Task: estimate the hybrid DFT (HSE06) result for As substituting for Se (next to 6 Pb) in Pb3SnS2Se2 (space group Pmm2) (1 in 8) (remark: doubtful: it includes the strain energy of another functional's geometry).
Answer: substitution energy E_sub 1.81 eV

Q: What does hybrid DFT (HSE06) give for B substituting for Al (site 1 of 2) in InAl2As3 (space group Cc) (1 in 12)?
A: The substitution energy E_sub is 2.26 eV.

Task: estimate the DFT (PBEsol) result for a substitutional antimony impurity at the platinum site (10-fold site) in Pt2Ge (space group P31m) (1 of 18 replaced).
Answer: substitution energy E_sub 1.16 eV

Q: What does DFT (r2SCAN) give for a substitutional zirconium impurity at the hafnium site in HfMn2Ga5 (space group C2/m) (1 of 4 replaced)?
A: The substitution energy E_sub is -0.46 eV.

Task: estimate the HSE06+D3(BJ) result for a substitutional antimony impurity at the selenium site (3-fold site) in rhombohedral Bi2Se3 (space group R-3m) (1 of 21 replaced) (remark: doubtful: it includes the strain energy of another functional's geometry).
Answer: substitution energy E_sub 1.52 eV

Q: What does hybrid DFT (HSE06) give for a substitutional tin impurity at the magnesium site in Sr2MgAg (space group P4/mmm) (1 of 8 replaced) (remark: doubtful: it includes the strain energy of another functional's geometry)?
A: The substitution energy E_sub is -1.56 eV.

Q: What does SevenNet-0+D3(BJ) (machine-learned potential) give for a substitutional sulfur impurity at the selenium site (6-fold site) in Sb2Se2Te (space group R3m) (1 of 14 replaced)?
A: The substitution energy E_sub is -0.06 eV.

Q: What does HSE06+D3(BJ) give for a substitutional silicon impurity at the selenium site in kawazulite (Bi2Te2Se) (1 of 7 replaced) (remark: doubtful: it includes the strain energy of another functional's geometry)?
A: The substitution energy E_sub is 3.22 eV.